DFT results

crystal; symmetry; system; theory; remark; result
amorphous In-Ga-Zn-O (In:Ga:Zn = 4:2:3); -; In atom (bonded to 5 O at 2.03 to 2.22 Å), melt-quench model no. 6, without defects; HSE06 on r2SCAN geometries; "such values missed their lab check, which had only other elements; a learned potential made the glass"; ¹¹⁵In NQCC (C_Q) 208 MHz
PtHg2; P4/mmm; relaxed using the r2SCAN functional; r2SCAN + Boltzmann transport with a constant mean free path; "not checked against measurements; the lattice has imaginary phonons at 295 K in one or more functionals"; "[ρ(B) − ρ(0)]/ρ(0) (orbital, B ⊥ J, mean of three axes, Bλ = 100 T nm) 0.43 %; [ρ(B) − ρ(0)]/ρ(0) (orbital, B ⊥ J, mean of three axes, Bλ = 1000 T nm) 16 %; orbital magnetoresistance with field parallel to current (average of three axes, B times mean free path = 100 T nm) 0.22 %; orbital magnetoresistance with field parallel to current (average of three axes, B times mean free path = 1000 T nm) 8.2 %"